Computed values

vacuum-separated ZrO2 (011) slab containing 10 cation planes and constructed from the non-centrosymmetric orthorhombic structure (space group Pca2_1), polar axis c, bare, faces named by its polarization as cut / r2SCAN+rVV10 (remark: not checked against measurements; the film left that phase as it relaxed, and what it became depends on the search) / mean bond length of O bound to 3 cations (at the polarization's negative face) 2.16 Å / mean Bader charge of O bound to 3 cations (at the polarization's negative face) -1.32 e
vacuum-separated Hf0.5Zr0.5O2 (111) slab containing 8 cation planes and constructed from the non-centrosymmetric orthorhombic structure (space group Pca2_1), polar axis c, Hf and Zr in alternate planes, with 4 × (O replaced by 2 F) on each face per 45 Å² cell / r2SCAN+rVV10 (remark: not checked against measurements) / mean bond length of O bound to 3 cations (at the polarization's negative face) 2.03 Å / mean Bader charge of O bound to 3 cations (at the polarization's negative face) -1.24 e / mean bond length of O bound to 4 cations (at the polarization's negative face) 2.22 Å / mean Bader charge of O bound to 4 cations (at the polarization's negative face) -1.35 e